First-principles data

r2SCAN run on amorphous InGaZnO4 of low density (5.53 g/cm³), Ga atom (neighbours O at 1.81, 1.82 and 1.83 Å; H at 1.73 Å; nearest metal Zn at 3.15 Å; 1.73 Å from the defect) at an O vacancy holding two H (charge +1; as two H on metals; the missing O was bonded to 1 Ga and 2 Zn; nearest metals Zn at 1.8 Å, Ga at 2.2 Å, Zn at 2.5 Å, Zn at 3.3 Å and Ga at 3.7 Å) (remark: a learned potential made the glass; the structure isn't a minimum in HSE06; this method's Ga and In couplings were 30 to 70% too small in two measured radicals; the isotropic part lacks core polarization; this form is never the stable one in HSE06) finished: a_iso for ⁶⁹Ga = -42.7 MHz, principal ⁶⁹Ga hyperfine coupling constant of smallest magnitude = -18.2 MHz, intermediate-magnitude principal value of the ⁶⁹Ga hyperfine tensor = -54.2 MHz, principal value of A(⁶⁹Ga) with the largest magnitude = -55.6 MHz
LAK on r²SCAN geometries run on Ga₂O₃ (amorphous), Ga atom (neighbours O at 1.80, 1.82, 1.83 and 1.87 Å; nearest metal Ga at 2.96 Å; 3.23 Å from the defect) at an O vacancy (charge +1; the missing O was bonded to 3 Ga; nearest metals Ga at 1.5 Å, Ga at 1.8 Å, Ga at 2.3 Å, Ga at 3.2 Å and Ga at 3.3 Å) (remark: not checked against measurements; a learned potential made the glass; the isotropic part lacks core polarization; this form is never the stable one in HSE06) finished: a_iso for ⁶⁹Ga = -44.3 MHz, principal ⁶⁹Ga hyperfine coupling constant of smallest magnitude = -42.8 MHz, intermediate-magnitude principal value of the ⁶⁹Ga hyperfine tensor = -44.3 MHz, principal value of A(⁶⁹Ga) with the largest magnitude = -45.8 MHz